Computed values

Li6AsSb in P-6m2 was studied in HSEsol, where its volume equals 17.4 Å³ per atom.
ordered PuAs₀.₇₅P₀.₂₅ in No. 221 ((001)-plane biaxial strain: +1%) was studied in r2SCAN meta-GGA (remark: doubtful: the cells may be in different spin or electronic states, so their differences needn't come from the stated change), where its density of states N(E) averaged over approximately EF ± 0.2 eV equals 0.860 states/eV per atom, its spin polarisation in the vicinity of the Fermi level equals 99.06 %, its largest local magnetic moment (spin contribution) equals 4.762 Bohr magnetons and its energy relative to the unstrained structure equals -4.133 meV per atom.
Within TPSS, TaRhAu in I4mm is found to have a power reflection coefficient at 589 nm of 49.54 %, an index of refraction at 589 nm of 5.084, an optical extinction coefficient at a wavelength of 589 nm of 1.813, an index of refraction at 193 nm of 1.571 and an optical extinction coefficient at a wavelength of 193 nm of 2.323.
Within r2SCAN meta-GGA, Sc₂Ti₂CrAl₃ in No. 119 is found to have a density of states N(E) averaged over approximately EF ± 0.2 eV of 0.523 states/eV per atom.
Within optB88-vdW, CoPt3Al2 in P4mm (remark: doubtful: it includes the strain energy of another functional's geometry) is found to have a formation enthalpy of -0.61 eV per atom.
Within MACE-MPA-0 (machine-learned potential), Ba₄Al₂Ge₂AsP in No. 6 (remark: doubtful: it relaxed to a cell whose proportions differ from the given one's by over 8%; without LO-TO splitting) is found to have an ω_max(Γ) of 406 cm-1.
Within r2SCAN meta-GGA, MgHg2Be2Te5 in R3m (at 2 GPa) is found to have a conduction-band effective mass of 0.12 m_e.
Within MACE-MPA-0 (machine-learned potential), Fe₇Ni₃ in No. 12 (-1% strain applied along the [001] axis) is found to have an energy relative to the unstrained structure of 0.501 meV per atom and a longitudinal stress in uniaxial tension (+) or compression (−) of -1.400 GPa.
AlSI in No. 11 was studied in PBEsol+D3 (remark: doubtful: it relaxed to a cell whose proportions differ from the given one's by over 8%), where its bulk modulus K equals 21 GPa.
Within MACE-MPA-0 (machine-learned potential), Pt₂ZrTeSe₅ in No. 8 is found to have a formation enthalpy of -0.61 eV per atom.
SnSSe in No. 31 was studied in MACE-MPA-0+D3(BJ) (machine-learned potential), where its formation enthalpy equals -0.48 eV per atom.
Within HISS, Hf₂NbGa in No. 63 (fixed Hf₂NbAl cell) is found to have a calculated VBM–CBM gap of 0.00 eV.
Within WC, Cs₂PdH₆ in No. 225 is found to have a Voigt–Reuss–Hill shear modulus of 5.86 GPa, an E_Hill of 15.33 GPa, a C11 of 21.59 GPa, a C12 of 9.20 GPa and a C44 of 5.64 GPa.
Within DFT-LDA, NaGaSe2 in Ibam (on the lattice of AgGaSe2) is found to have a conduction-band effective mass of 0.33 m_e.
Within PBEsol+DMFT, Co3Pt2Cu in C2/m (-0.75% biaxial strain in the (001) plane) is found to have a highest long-lived on-site d-electron moment in the paramagnetic (PM) phase of 1.313 Bohr magnetons, a maximum equal-time d-shell moment of 1.788 Bohr magnetons and a quasiparticle mass enhancement 1/Z of 2.986.
Within DFT-LDA, LiAgAlGaS₄ in No. 82 is found to have a calculated Eg^dir of 2.396 eV.
CaBi₂SiO₆ in No. 146 was studied in DFT-LDA, where its formation enthalpy equals -2.35 eV per atom.
ordered Ta₀.₂₅Nb₀.₇₅C in No. 221 was studied in PET-MAD-S 1.6 (machine-learned potential), where its frequency of the lowest Γ-point optical mode (negative values denote imaginary frequencies) equals -76.36 cm-1.
Experimentally, GaAs (zincblende, F-43m) has a formation enthalpy of -74 kJ/mol. GaAs (gallium monoarsenide) in No. 10 was studied in HSE06 hybrid DFT (remark: doubtful: it includes the strain energy of another functional's geometry), where its formation enthalpy equals 0.24 eV per atom.
Within PET-OMat-S (machine-learned potential), ZnHgSSe in No. 156 (fixed CdHgSSe cell) is found to have a frequency of the lowest Γ-point optical mode (negative values denote imaginary frequencies) of 36.57 cm-1.
MgTiF6 in P-31c (+3% uniaxial strain along [0001]) was studied in B3PW91, where its calculated Eg^dir equals 7.125 eV.
Within r2SCAN meta-GGA, Cu₂HgSiSTe₃ in No. 8 is found to have a frequency of the lowest Γ-point optical mode (negative values denote imaginary frequencies) of 26.32 cm-1.
TaPt₂S₃Se₃ in No. 8 ((100)-plane biaxial strain: +3.6%) was studied in rev-vdW-DF2, where its density of states N(E) averaged over approximately EF ± 0.2 eV equals 0.513 states/eV per atom, its energy relative to the unstrained structure equals 11.62 meV per atom and its mean in-plane stress σ∥ (positive = tensile) equals 2.401 GPa.
Within SOGGA11, Sr₄TiCoO₈ in No. 65 is found to have a total magnetic moment per atom of 0.07 μB/atom.
Ga₂BAs₂Sb in No. 156 was studied in DFT (PBEsol), where its C44 equals 36.07 GPa, its Poisson's ratio (Voigt–Reuss–Hill average) equals 0.262, its Vickers hardness predicted by an empirical model equals 6.452 GPa, its speed of sound (longitudinal, polycrystalline) equals 4.919 km s⁻¹, its polycrystalline shear wave velocity equals 2.794 km s⁻¹ and its Debye temperature ΘD from the average sound velocity equals 333.5 K.
LaRu2SiP in I4mm was studied in r2SCAN meta-GGA, where its volume equals 17.4 Å³ per atom.
Nb₇Ni in No. 166 was studied in SevenNet-l3i5 (machine-learned potential), where its C44 equals 35.30 GPa, its Poisson's ratio (Voigt–Reuss–Hill average) equals 0.426, its speed of sound (longitudinal, polycrystalline) equals 5.041 km s⁻¹, its polycrystalline shear wave velocity equals 1.811 km s⁻¹ and its Debye temperature ΘD from the average sound velocity equals 235.5 K.
GeSi3C3Sn in P3m1 (-3% uniaxial strain along [0001]) was studied in GFN1-xTB (tight binding), where its density of states N(E) averaged over approximately EF ± 0.4 eV equals 0.070 states/eV per atom, its energy relative to the unstrained structure equals 10.50 meV per atom and its longitudinal stress in uniaxial tension (+) or compression (−) equals -8.049 GPa.
Within r2SCAN+D3(BJ), BiIn₂ScTe₆ in No. 8 is found to have a ρ of 6.401 g cm⁻³, an average distance from each atom to its closest neighbor of 2.907 Å, a lattice parameter a of 20.84 Å, a b-axis lattice constant of 4.229 Å, a lattice constant c of 7.442 Å and a conventional unit-cell parameter β of 98.84 degrees.
C₄H₅BrClN₃ in No. 2 was studied in HSE06+D3 (remark: doubtful), where its direction-averaged hole mass mh (harmonic mean) equals 1.768 m_e.
C₄Cl₆ in No. 12 (under 3 GPa) was studied in PET-MAD-S 1.6+D3(BJ) (machine-learned potential), where its volume equals 18.8 Å³ per atom.
Au₂In₂Sb in No. 164 ((0001)-plane biaxial strain: +1%) was studied in vdW-DF3-opt1, where its volume equals 24.0 Å³ per atom.